DFT results

## P42/nmc ZrO2(101) on P63/mmc MoTe2(0001)
r2SCAN+rVV10 results
work of separation: 0.479 J/m^2
shortest interatomic distance across the interface: 3.30 angstrom
interfacial dipole shift: 0.502 eV